Calculations on V₅Au in Cmmm with PBEsol yield a Debye temperature from elastic constants of 402.6 K.